Computed values

formula	space group	system	theory	remark	result
trigonal La₆Al₂GeS₁₄	P3	-	DFT-r2SCAN	-	cell volume per atom 23.7 Å³/atom
orthorhombic thallous bromide	-	mobile electrons	HSE06 + SOC	-	S at carrier concentration 1e+18 cm⁻³ and T = 300 K -445 μV K⁻¹; S at carrier concentration 1e+19 cm⁻³ and T = 300 K -255 μV K⁻¹; S at carrier concentration 1e+20 cm⁻³ and T = 300 K -99 μV K⁻¹; S at carrier concentration 1e+21 cm⁻³ and T = 300 K -25 μV K⁻¹
rhombohedral LiGaGeO₄	R3̄	-	DFT-r2SCAN	-	mean on-site force constant Φii of Li 84 N/m; mean on-site force constant Φii of Ga 392 N/m; mean on-site force constant Φii of Ge 580 N/m; mean on-site force constant Φii of O 280 N/m
monoclinic SrMg₃Si₂	C2/m	mobile electrons	HSE06 + SOC	-	S at carrier concentration 1e+18 cm⁻³ and T = 300 K 12 μV K⁻¹; S at carrier concentration 1e+19 cm⁻³ and T = 300 K 12 μV K⁻¹; S at carrier concentration 1e+20 cm⁻³ and T = 300 K 13 μV K⁻¹; S at carrier concentration 1e+21 cm⁻³ and T = 300 K 26 μV K⁻¹
tetragonal PtScTaO₆	P4₂nm	temp. 600 K	DFT-r2SCAN	-	κL along a 6.9 W/(m K); κL along b 6.9 W/(m K); c-axis lattice thermal conductivity 7.0 W/(m K)
trigonal yttrium oxide carbodiimide	P3̄m1	mobile electrons	r²SCAN + SOC	-	maximum PF/τ at 300 K with a Seebeck coefficient of at least 100 μV/K in magnitude 4.1 ×10¹⁰ W/(m K² s); maximum PF/τ at 600 K with a Seebeck coefficient of at least 100 μV/K in magnitude 21 ×10¹⁰ W/(m K² s)
orthorhombic SrYAgTe₂Se	Cmcm	-	r²SCAN+rVV10	without LO-TO splitting	highest optical phonon frequency at Γ 175 cm^-1
CaAg6F8	R-3	-	DFT-HSE06	-	electronic part of the relative permittivity (εel) 3.11; real part of the refractive index 1.76; Δn 0.003; optical reflectivity at photon energies below Eg 0.076; electronic polarizability 21.5 Å³ per formula unit
orthorhombic SrZn₂Ti₂O₇	Imm2	-	DFT-r2SCAN	signs depend on the cell's orientation	piezoelectric stress coefficient e15 0.89 C m⁻²; piezoelectric stress coefficient e24 0.82 C m⁻²; piezoelectric stress coefficient e31 -0.30 C m⁻²; piezoelectric stress coefficient e32 0.15 C m⁻²; piezoelectric stress coefficient e33 1.44 C m⁻²
open-framework elemental silicon (Si24)	-	temp. 300 K	DFT-r2SCAN	-	Λ_median of heat-carrying phonons 310 nm; median group speed of heat-conducting phonon modes 4.5 km/s; median relaxation time of heat-carrying phonons 69 ps
cubic NbRh₃	Pm3̄m	temp. 300 K	DFT-r2SCAN	-	frequency at which the normalised accumulated lattice thermal conductivity reaches 50% 141 cm^-1; frequency at which the normalised accumulated lattice thermal conductivity reaches 90% 183 cm^-1
rhombohedral Ca₂AsI	R3̄m	-	r²SCAN + SOC	-	intrinsic Seebeck coefficient along the a axis at 900 K -666 μV K⁻¹; c-axis Seebeck coefficient αc (undoped, T = 900 K) -961 μV K⁻¹
cubic HfFeRuGe	F4̄3m	temp. 600 K	DFT-r2SCAN	-	force from third-order IFCs as % of that from second-order IFCs at classical thermal displacements 14; four-phonon scattering as a percentage of all scattering of heat-carrying phonons 10; coherences' conductivity κC as a percentage of total lattice thermal conductivity 2
rhombohedral AgRhS₂	R3̄m	free holes	r²SCAN + SOC	The undoped crystal's own electrons and holes change the coefficient by 10 μV/K or more up to 10¹⁸ per cm³ at 600 K and up to 10¹⁹ at 900 K, and the second set's often at heavier doping and lower temperature too. Those values, of which some even have their sign reversed, hang on the gap, and on giving electrons and holes the same relaxation time. r2SCAN usually makes a gap too narrow. HSE06 gives these bands a gap of 1.64 eV	S at carrier concentration 1e+18 cm⁻³ and T = 600 K 763 μV K⁻¹; S at carrier concentration 1e+19 cm⁻³ and T = 600 K 583 μV K⁻¹; S at carrier concentration 1e+20 cm⁻³ and T = 600 K 385 μV K⁻¹; S at carrier concentration 1e+21 cm⁻³ and T = 600 K 196 μV K⁻¹
orthorhombic zinc titanium nitride	Pna2₁	temp. 600 K	DFT-r2SCAN	-	Λ_median of heat-carrying phonons 80 nm; median group speed of heat-conducting phonon modes 3.4 km/s; median relaxation time of heat-carrying phonons 20 ps
rhombohedral ordered Hg₀.₅Cd₀.₅O	R3̄m	free holes	HSE06 + SOC	-	S at carrier concentration 1e+18 cm⁻³ and T = 900 K 838 μV K⁻¹; S at carrier concentration 1e+19 cm⁻³ and T = 900 K 640 μV K⁻¹; S at carrier concentration 1e+20 cm⁻³ and T = 900 K 441 μV K⁻¹; S at carrier concentration 1e+21 cm⁻³ and T = 900 K 244 μV K⁻¹